r2SCAN meta-GGA predicts that BiCu2O2(AsO4) in Pnma, no. 62 (at a temperature of 300 K) has a lattice thermal conductivity along the a axis within a single 100 nm grain of 1.6 W m-1 K-1, an intragrain lattice thermal conductivity along b for a grain size of 100 nm of 4.0 W m-1 K-1 and a single-grain lattice thermal conductivity κl (c axis, 100 nm grain) of 1.4 W m-1 K-1.

r²SCAN+rVV10 predicts that ZnCl2 in Pna2_1, no. 33 (at a temperature of 300 K) has a lattice thermal conductivity along the a axis within a single 100 nm grain of 0.83 W m-1 K-1, an intragrain lattice thermal conductivity along b for a grain size of 100 nm of 0.68 W m-1 K-1 and a single-grain lattice thermal conductivity κl (c axis, 100 nm grain) of 0.90 W m-1 K-1.